compound & space group & functional & Rh–Ga nearest-neighbor distance [angstrom] & Sc–Rh nearest-neighbor distance [angstrom] & La–Ga nearest-neighbor distance [angstrom] \\
\hline
LaScRh$_{2}$Ga$_{2}$ & P$\bar{3}$m1 & DFT-r2SCAN & 2.58 & 2.71 & 3.23 \\